Simulation summary

Ge2PBr, freestanding sheet by DFT (LDA) → electron affinity χ 4.65 eV
GeTe, freestanding sheet by DFT-r2SCAN → electron affinity χ 3.30 eV
ordered GeS0.5Se0.5, freestanding sheet by DFT-HSE06 → electron affinity χ 3.14 eV
SnCdSe2, freestanding sheet by DFT-r2SCAN (remark: doubtful) → electron affinity χ 3.95 eV
Sb2Te3, freestanding sheet by r²SCAN+D4 → electron affinity χ 3.94 eV
Al4TeSe2S, freestanding sheet by DFT-PBEsol (remark: doubtful) → electron affinity χ 3.90 eV
LiAlBr4, sheet by DFT-PBE → electron affinity χ 3.63 eV
GaSbSe3, freestanding sheet by DFT-HSE06 (remark: doubtful) → electron affinity χ 4.27 eV
MoO3, freestanding sheet, +2.4% biaxial strain in its plane by DFT-PBE → electron affinity χ 6.60 eV
BN, freestanding sheet, +3% biaxial strain in its plane by DFT-r2SCAN → electron affinity χ 0.97 eV
Bi3SbTe6, freestanding sheet, +1.2% biaxial strain in its plane by DFT-r2SCAN → electron affinity χ 4.41 eV
CdF2, sheet, +1% biaxial strain in its plane by DFT-PBE → electron affinity χ 4.89 eV
GeP, freestanding sheet, +1% biaxial strain in its plane by DFT-r2SCAN → electron affinity χ 4.04 eV
WMoS2Se2, sheet by DFT-PBEsol → electron affinity χ 3.77 eV
BiScSTe2, sheet, +1% biaxial strain in its plane by DFT-HSE06 (remark: doubtful) → electron affinity χ 4.99 eV
HfSnN2Cl2, freestanding sheet by DFT-PBEsol (remark: doubtful) → electron affinity χ 4.91 eV
BP, sheet by PBEsol0 → electron affinity χ 3.86 eV
CuF2, freestanding sheet, +2.4% biaxial strain in its plane by DFT-PBE → electron affinity χ 6.87 eV
AuBr, freestanding sheet, +6% uniaxial strain in its plane, at right angles to a shortest lattice vector by HSEsol → electron affinity χ 3.03 eV
BiSbTe3, freestanding sheet, +1.5% biaxial strain in its plane by HSE06@PBE → electron affinity χ 4.33 eV
In6Se5S, sheet, -2% uniaxial strain along a shortest lattice vector by DFT-r2SCAN → electron affinity χ 4.23 eV
ordered WS1.5Se0.5, freestanding sheet, +1% biaxial strain in its plane by MS2 (remark: doubtful) → electron affinity χ 4.28 eV
SnScSbTe4, freestanding sheet by HSEsol (remark: doubtful) → electron affinity χ 3.90 eV
GeSb2SeTe3, freestanding sheet, -1.2% biaxial strain in its plane by DFT-r2SCAN (remark: doubtful) → electron affinity χ 4.35 eV
ordered Hf0.5Zr0.5Se2, freestanding sheet, +3% uniaxial strain along a shortest lattice vector by DFT-HSE06 → electron affinity χ 4.89 eV
MoS2, freestanding sheet by DFT-r2SCAN → electron affinity χ 4.39 eV
InGaTe2, sheet by HSE06@PBE → electron affinity χ 3.86 eV
SnGeSe2, sheet by DFT-r2SCAN (remark: doubtful) → electron affinity χ 3.64 eV
Pd2TeSeS2, sheet, +2% biaxial strain in its plane by DFT-PBEsol (remark: doubtful) → electron affinity χ 4.44 eV
W2MoS6, freestanding sheet by rVV10 → electron affinity χ 4.04 eV
ordered MoS1.5Se0.5, freestanding sheet, +2% biaxial strain in its plane by DFT-PBEsol (remark: doubtful) → electron affinity χ 4.54 eV
Zr4S5Se3, sheet, +1.6% biaxial strain in its plane by DFT-r2SCAN → electron affinity χ 5.19 eV